Calculated properties

Compound & Case & Theory & Remark & Induced polarization along the film normal at E = 1 MV/cm (softer bias polarity) [μC cm⁻²] & out-of-plane energy storage density at 1 MV/cm (softer polarity) [J/cm³] \\
\hline
PbTiO$_{3}$ (perovskite) & (111) film strained biaxially by 0%, Cm symmetry, a$_{pc}$ ≤ b$_{pc}$ ≤ c$_{pc}$, monodomain, 0 K, clamped lattice & r2SCAN+rVV10 with PBEsol's Born charges and ε∞ & this method missed its lab check; the cell is polar, so this may be a frozen ferroelectric's response; r2SCAN+rVV10 missed a lab check of how strain shifts anatase's soft mode & 20.96 & 11.15 \\